DFT results

Within r2SCAN+rVV10, glassy Ti0.89Ta0.11O2.06 (remark: a learned potential made the glass) is found to have a mean Born charge (O) of -2.67 e, a mean Born charge (Ta) of 6.56 e and a mean Born charge (Ti) of 5.36 e.
Within r2SCAN+rVV10, glassy Ga0.41Sn0.38Zn0.21O1.585 (remark: a learned potential made the glass) is found to have a mean Born charge (Ga) of 3.01 e, a mean Born charge (O) of -2.04 e, a mean Born charge (Sn) of 4.01 e and a mean Born charge (Zn) of 2.22 e.
glassy Si0.35Ti0.07Te0.58O2 was studied in r2SCAN+rVV10 (remark: a learned potential made the glass), where its mean Born charge (O) equals -2.02 e, its mean Born charge (Si) equals 3.72 e, its mean Born charge (Te) equals 4.20 e and its mean Born charge (Ti) equals 4.49 e.
Within r2SCAN+rVV10, glassy As0.23Se0.77 (remark: a learned potential made the glass) is found to have a mean Born charge (As) of 1.61 e and a mean Born charge (Se) of -0.48 e.
Within r2SCAN+rVV10, glassy silicon boron oxynitride (B/(Si+B) = 0.22, N/(N+O) = 0.16) (remark: a learned potential made the glass) is found to have a mean Born charge (B) of 2.12 e, a mean Born charge (N) of -1.97 e, a mean Born charge (O) of -1.68 e and a mean Born charge (Si) of 3.24 e.
Within r2SCAN+rVV10, glassy Al0.39Hf0.37Mg0.24O1.565 (remark: a learned potential made the glass) is found to have a mean Born charge (Al) of 2.85 e, a mean Born charge (Hf) of 4.66 e, a mean Born charge (Mg) of 2.10 e and a mean Born charge (O) of -2.14 e.
glassy hafnium zirconium silicon aluminum oxynitride (Zr/(Hf+Zr+Si+Al) = 0.23, Si/(Hf+Zr+Si+Al) = 0.18, Al/(Hf+Zr+Si+Al) = 0.14, N/(N+O) = 0.23) was studied in r2SCAN+rVV10 (remark: a learned potential made the glass), where its mean Born charge (Al) equals 3.02 e, its mean Born charge (Hf) equals 4.78 e, its mean Born charge (N) equals -2.91 e, its mean Born charge (O) equals -2.40 e, its mean Born charge (Si) equals 3.46 e and its mean Born charge (Zr) equals 4.90 e.
Within r2SCAN+rVV10, glassy Si0.52Ba0.3B0.18O1.61 (remark: a learned potential made the glass) is found to have a mean Born charge (B) of 2.12 e, a mean Born charge (Ba) of 2.60 e, a mean Born charge (O) of -1.73 e and a mean Born charge (Si) of 3.12 e.
glassy silicon aluminum oxynitride (Al/(Si+Al) = 0.28, N/(N+O) = 0.37) was studied in r2SCAN+rVV10 (remark: a learned potential made the glass), where its mean Born charge (Al) equals 2.77 e, its mean Born charge (N) equals -2.16 e, its mean Born charge (O) equals -1.83 e and its mean Born charge (Si) equals 3.19 e.
glassy Hf0.56Zr0.39Ti0.05O2 was studied in r2SCAN+rVV10 (remark: a learned potential made the glass), where its mean Born charge (Hf) equals 5.03 e, its mean Born charge (O) equals -2.55 e, its mean Born charge (Ti) equals 4.83 e and its mean Born charge (Zr) equals 5.19 e.
Within r2SCAN+rVV10, glassy Zn0.43Sn0.37In0.2O1.47 (remark: a learned potential made the glass) is found to have a mean Born charge (In) of 3.28 e, a mean Born charge (O) of -2.10 e, a mean Born charge (Sn) of 4.03 e and a mean Born charge (Zn) of 2.19 e.
Within r2SCAN+rVV10, amorphous Zn54Ge30Sn16 oxide (remark: a learned potential made the glass) is found to have a mean Born charge (Ge) of 3.48 e, a mean Born charge (O) of -1.94 e, a mean Born charge (Sn) of 3.93 e and a mean Born charge (Zn) of 2.18 e.
glassy Ge0.15Te0.29Se0.16S0.4 was studied in r2SCAN+rVV10 (remark: a learned potential made the glass), where its mean Born charge (Ge) equals 2.78 e, its mean Born charge (S) equals -1.28 e, its mean Born charge (Se) equals -0.77 e and its mean Born charge (Te) equals 0.80 e.
amorphous Si93La7 oxide was studied in r2SCAN+rVV10 (remark: a learned potential made the glass; the cells have voids), where its mean Born charge (La) equals 3.60 e, its mean Born charge (O) equals -1.64 e and its mean Born charge (Si) equals 3.21 e.
Within r2SCAN+rVV10, amorphous Si56Zr24Al20 oxynitride with 10% N (remark: a learned potential made the glass) is found to have a mean Born charge (Al) of 2.84 e, a mean Born charge (N) of -2.22 e, a mean Born charge (O) of -1.92 e, a mean Born charge (Si) of 3.34 e and a mean Born charge (Zr) of 4.48 e.
Within r2SCAN+rVV10, glassy Sn0.29In0.28Ga0.26Si0.17O1.73 (remark: a learned potential made the glass) is found to have a mean Born charge (Ga) of 2.98 e, a mean Born charge (In) of 3.28 e, a mean Born charge (O) of -1.96 e, a mean Born charge (Si) of 3.34 e and a mean Born charge (Sn) of 3.94 e.
Within r2SCAN+rVV10, glassy P0.14Se0.86 (remark: a learned potential made the glass) is found to have a mean Born charge (P) of 1.71 e and a mean Born charge (Se) of -0.28 e.
Within r2SCAN+rVV10, glassy Si-N-H (34 at.% N and 14 at.% H, balance Si, mass density 2.393 g cm⁻³) (remark: a learned potential made the glass) is found to have a mean Born charge (H) of -0.44 e, a mean Born charge (N) of -2.83 e and a mean Born charge (Si) of 1.95 e.
amorphous Sb13In6Se81 was studied in r2SCAN+rVV10 (remark: a learned potential made the glass), where its mean Born charge (In) equals 2.90 e, its mean Born charge (Sb) equals 2.92 e and its mean Born charge (Se) equals -0.67 e.
amorphous Si51Al27Ca22 oxide was studied in r2SCAN+rVV10 (remark: a learned potential made the glass), where its mean Born charge (Al) equals 2.68 e, its mean Born charge (Ca) equals 2.36 e, its mean Born charge (O) equals -1.73 e and its mean Born charge (Si) equals 3.14 e.
glassy silicon boron oxynitride (B/(Si+B) = 0.09, N/(N+O) = 0.71) was studied in r2SCAN+rVV10 (remark: a learned potential made the glass), where its mean Born charge (B) equals 2.07 e, its mean Born charge (N) equals -2.29 e, its mean Born charge (O) equals -1.94 e and its mean Born charge (Si) equals 3.27 e.
amorphous Sn59Mg21Si20 oxide was studied in r2SCAN+rVV10 (remark: a learned potential made the glass), where its mean Born charge (Mg) equals 2.17 e, its mean Born charge (O) equals -1.93 e, its mean Born charge (Si) equals 3.31 e and its mean Born charge (Sn) equals 3.97 e.
Within r2SCAN+rVV10, glassy Ta0.59Y0.22Si0.19O2.185 (remark: a learned potential made the glass) is found to have a mean Born charge (O) of -2.20 e, a mean Born charge (Si) of 3.73 e, a mean Born charge (Ta) of 5.45 e and a mean Born charge (Y) of 4.04 e.
glassy La0.8Zr0.13Hf0.07O1.6 was studied in r2SCAN+rVV10 (remark: a learned potential made the glass), where its mean Born charge (Hf) equals 4.79 e, its mean Born charge (La) equals 4.11 e, its mean Born charge (O) equals -2.67 e and its mean Born charge (Zr) equals 4.94 e.